Computed values

| Formula | Space group | System | Functional | Electronic density of states near the Fermi level (within about 0.2 eV) [states/eV per atom] | Mean carrier speed at the Fermi energy [10⁵ m/s] |
|---|---|---|---|---|---|
| AlBNAs | Pmm2 | on the lattice of AlBNP | r2SCAN | 0.154 | 9.131 |